With r2SCAN, we obtain for Ba4PtZn3 (Pmm2) a λ at the reflectance dip of 440 nm and a dip reflectance of 35 %.
With r2SCAN, we obtain for Sc₄GaC₂S (No. 187) an average volume per atom of 16 Å3/atom.
With r2SCAN+U, we obtain for Sr3Ti2NbO9 (P-3m1) an ε2^inter(0.5 eV) of 0.47, an ε2^inter(0.75 eV) of 0.13, an ε2^inter(1 eV) of 0.05, an ε2^inter(1.25 eV) of 0.03, an ε2^inter(1.5 eV) of 0.02 and an ε2^inter(2 eV) of 0.02.
Calculations on La₂CuInSe₄ (No. 63) with r2SCAN+rVV10 yield an occupied In 5s band center relative to the valence band maximum of -3.09 eV, an In 5p orbital occupancy per atom of 0.9, a Se 4p orbital occupancy per atom of 4.7 and an occupied Se 4p band center relative to the valence band maximum of -2.64 eV.
Calculations on C14H20O2S (P1) with r2SCAN+rVV10 yield a me* of 8.70 m_e.
With r2SCAN, we obtain for the 119Sn Mössbauer spectrum of CoZnSn (No. 11) a Sn isomer shift relative to CaSnO₃ or SnO₂ of 1.90 mm/s, a quadrupole splitting ΔEQ of Sn of 1.61 mm/s, a principal component of the electric field gradient at the tin site of -19.2 ×10²¹ V/m² and a quadrupole asymmetry parameter for tin of 0.28.
With r2SCAN, we obtain for BaLaMnN₄ (No. 11) a stiffness coefficient c46 of -3.8 GPa.
Calculations on HfTa₅C₅ (No. 12) with r2SCAN (remark: metallic, and in good metals electrons carry most of the heat) yield a Pugh's ratio B/G of 1.58, a longitudinal sound velocity of 6.14 km/s, a shear wave velocity of 3.60 km/s, a mean sound speed of 3.99 km/s, a Debye temperature θD of 516 K and a κL,min of 1.4 W/(m K).
With r2SCAN+rVV10, we obtain for InSnS₃ (No. 162) a stiffness coefficient c11 of 107 GPa, a stiffness coefficient c12 of 36.6 GPa, a stiffness coefficient c13 of 9.6 GPa, a stiffness coefficient c33 of 29.5 GPa, a stiffness coefficient c44 of 1.0 GPa and a stiffness coefficient c15 of 2.7 GPa.
With r2SCAN, we obtain for Au13Ge2 (P-1) a DOS(EF) of 0.26 per eV per atom.
Calculations on the 155Gd Mössbauer spectrum of GdScS₃ (No. 62) with r2SCAN yield a Gd IS (vs. SmPd₃ source) of 0.57 mm/s, a Gd Mössbauer quadrupole coupling constant e²qQ of -6.06 mm/s, a principal component of the electric field gradient at the gadolinium site of -13.8 ×10²¹ V/m² and a quadrupole asymmetry parameter for gadolinium of 0.57.
Calculations on Y₄InAlO (No. 63) with r2SCAN yield an Y 4d orbital occupancy per atom of 1.8, an Y 4d-band center vs. EF (occupied states) of -2.10 eV, an In 5s orbital occupancy per atom of 1.2, an In 5s-band center vs. EF (occupied states) of -5.70 eV, an In 5p orbital occupancy per atom of 2.7 and an In 5p-band center vs. EF (occupied states) of -1.50 eV.
With r2SCAN, we obtain for MnRhZn₂ (No. 139) a formation energy from the elements of -0.4 eV per atom.
With r2SCAN, we obtain for Ag2PtIn (P4/mmm) a 450 nm reflectance of 49 %, a 550 nm reflectance of 54 %, a 633 nm reflectance of 61 % and a 650 nm reflectance of 64 %.
With r2SCAN, we obtain for HfCd₂In (No. 123) a 450 nm reflectance of 55 %, a 550 nm reflectance of 55 %, a 633 nm reflectance of 56 % and a 650 nm reflectance of 56 %.
With r2SCAN, we obtain for ScFe4Ga8 (I4/mmm) an average volume of scandium atoms by Bader partitioning of 11.8 Å^3, an average volume of iron atoms by Bader partitioning of 12.8 Å^3 and an average volume of gallium atoms by Bader partitioning of 15.5 Å^3.